DFT results

InZnZr₂ in P4/mmm was studied in LDA, where its calculated bandgap energy equals 0.00 eV. A neutral Pd vacancy in LiPd2 in Fd-3m (24-atom cell) was studied in WC, where its D(E) averaged from about 0.4 eV below to about 0.4 eV above EF equals 0.627 states/eV per atom. WTi3O8 in Immm was studied in GGA-PBEsol (remark: doubtful), where its modulus of rigidity (Hill average) equals 103.0 GPa, its Young's modulus E in the Hill approximation equals 269.5 GPa, its VRH Poisson's ratio equals 0.308, its polycrystalline longitudinal sound velocity equals 7.897 km s⁻¹, its polycrystalline shear wave velocity equals 4.161 km s⁻¹ and its θD^el equals 630.7 K. MoNbGe₄(110) surface in C2/m (9.3 Å thick layer) was studied in HSE06 (remark: doubtful: it includes the strain energy of another functional's geometry), where its surface energy σ equals 1.82 J/m^2. Within BEEF-vdW, Al₄PtRu(112̄0) surface in R3̄m (8.3 Å thick layer) (remark: doubtful: it includes the strain energy of another functional's geometry) is found to have a surface energy σ of 1.36 J/m^2. Ba2Au in I4/mmm was studied in r2SCAN+SOC, where its D(E) averaged from about 0.4 eV below to about 0.4 eV above EF equals 0.889 states/eV per atom. Sn₈Au₄CuCo in P1̄ was studied in SevenNet-0 (machine-learned potential), where its modulus of rigidity (Hill average) equals 12.34 GPa, its Young's modulus E in the Hill approximation equals 34.82 GPa, its highest zone-center phonon frequency of the computed cell equals 173.2 cm-1, its excess enthalpy over a mechanical mixture of C2/m CoAu₂Sn₄ and C2/m CuAu₂Sn₄ equals -1.660 meV/atom, its VRH Poisson's ratio equals 0.411 and its polycrystalline longitudinal sound velocity equals 2.910 km s⁻¹. The (010) surface of Pb5S2Se3 in Immm (12.1 Å film) was studied in r²SCAN, where its calculated bandgap energy equals 1.49 eV.